Calculated properties

full-Heusler Co2ZrSn(110) surface by RPBE → ΔE_O (RPBE) -1.51 eV, ΔE_C (RPBE) 1.09 eV, ΔE_C* − ΔE_O* (RPBE) 2.601 eV
Zr4MnCu(100) surface (space group P4/mcc) by RPBE → ΔE_O (RPBE) -2.812 eV
MgCoNi(001) surface (space group Amm2) by RPBE → ΔE_O (RPBE) -0.95 eV, ΔE_OH* (RPBE) -1.32 eV, RPBE adsorption energy of O relative to that of OH 0.37 eV
HfTa4Mo5 (space group P4/mmm), (001) surface by RPBE → ΔE_O (RPBE) -2.504 eV
Ti2Nb2C3(31-1) surface (space group C2/m) by RPBE → ΔE_O (RPBE) -2.12 eV
SrAg3As2(0001) surface (space group R-3m), slab: large by RPBE (remark: relaxed again to a volume 9% larger than its try's) → ΔE_O (RPBE) -0.239 eV
HfZr2Mn8Al(10-10) surface (space group P3m1) by RPBE → ΔE_O (RPBE) -2.56 eV, ΔE_C (RPBE) 0.74 eV, ΔE_C* − ΔE_O* (RPBE) 3.30 eV
Sm3Pt8Ge3(112) surface (space group C2/m), slab: large by RPBE → ΔE_O (RPBE) -0.59 eV
Ti5Si2C3 MAX phase(01-12) surface by RPBE → ΔE_O (RPBE) -1.52 eV
ZrCoSn (space group P-62m), (11-21) surface by RPBE → ΔE_O (RPBE) -2.006 eV
TiNb5C6 (space group C2/m) by RPBE → ΔE_O (RPBE) 0.02 eV
GdNi5(10-10) surface (space group P6/mmm) by RPBE → ΔE_O (RPBE) -1.592 eV
YRhSn(10-10) surface (space group P-62m) by RPBE → ΔE_O (RPBE) -1.62 eV
MoSb2 (space group C2/m), (20-1) surface by RPBE → ΔE_O (RPBE) 0.59 eV, ΔE_C (RPBE) 2.81 eV, ΔE_C* − ΔE_O* (RPBE) 2.22 eV
Zr4Os2N (space group Fd-3m) by RPBE (remark: −2.62 eV and −2.88 eV on other faces) → ΔE_O (RPBE) -2.546 eV
Nb6PdPt (space group Pm-3) by RPBE (remark: −2.82 eV and −2.02 eV on other faces) → ΔE_O (RPBE) -3.062 eV
Mg2Rh3Al (space group Cmmm), (010) surface by RPBE → ΔE_O (RPBE) -0.05 eV, ΔE_CO* (RPBE) -1.85 eV, RPBE adsorption energy of O relative to that of CO 1.797 eV
CaCu5-type LaNi5(10-10) surface (space group P6/mmm) by RPBE → ΔE_O (RPBE) -1.594 eV
Pt4Ag5(301) surface (space group I4/mmm) by RPBE → ΔE_O (RPBE) 1.649 eV, ΔE_OOH* (RPBE) 3.83 eV, RPBE adsorption energy of O relative to that of OOH -2.18 eV
Ca2Co12P7(12-31) surface (space group P-6) by RPBE → ΔE_O (RPBE) -0.659 eV
ScRhSb (space group F-43m) by RPBE (remark: −1.14 eV and −1.51 eV on other faces) → ΔE_O (RPBE) -0.86 eV
Ti2ZnN(0001) surface (space group P63/mmc) by RPBE → ΔE_O (RPBE) -2.81 eV
Sr2Pt10H (space group Cmm2) by RPBE (remark: +0.55 eV on another face) → ΔE_O (RPBE) -0.08 eV
Mn2FeSn3(001) surface (space group Cmmm) by RPBE → ΔE_O (RPBE) -0.50 eV, ΔE_CO* (RPBE) -1.61 eV, RPBE adsorption energy of O relative to that of CO 1.12 eV
NiCu2(0001) surface (space group P-3m1) by RPBE → ΔE_O (RPBE) 1.06 eV
Y5CuTe4 (space group I4/m), (001) surface by RPBE → ΔE_O (RPBE) -1.98 eV, ΔE_H2O* (RPBE) -0.61 eV, RPBE adsorption energy of O relative to that of H2O -1.37 eV
ZrCu(001) surface (space group Cm) by RPBE → ΔE_O (RPBE) -2.447 eV, ΔE_OOH* (RPBE) 1.95 eV, RPBE adsorption energy of O relative to that of OOH -4.40 eV
TaAs (space group I41md), (103) surface by RPBE → ΔE_O (RPBE) -0.80 eV, ΔE_CO* (RPBE) -0.93 eV, RPBE adsorption energy of O relative to that of CO 0.13 eV
TcFe8(001) surface (space group Fmmm) by RPBE → ΔE_O (RPBE) -0.78 eV, ΔE_C (RPBE) 1.08 eV, ΔE_C* − ΔE_O* (RPBE) 1.862 eV
HfAs(010) surface (space group Cmcm) by RPBE → ΔE_O (RPBE) -2.53 eV, ΔE_C (RPBE) 0.60 eV, ΔE_C* − ΔE_O* (RPBE) 3.13 eV
Fe5Ni3(221) surface (space group Cmmm) by RPBE → ΔE_O (RPBE) -0.64 eV
Pb4SeS3(01-12) surface (space group R-3m) by RPBE → ΔE_O (RPBE) 1.83 eV, ΔE_CO* (RPBE) -0.03 eV, RPBE adsorption energy of O relative to that of CO 1.87 eV